First-principles data

HSEsol gives a (112̄0)-oriented surface of hexagonal Ti₃AsSe₃ (space group No. 176) (9.8 Å film) a computed band gap of 0.00 eV.

HSE06 gives MgSn2As2 (space group R-3m) a computed band gap of 0.00 eV.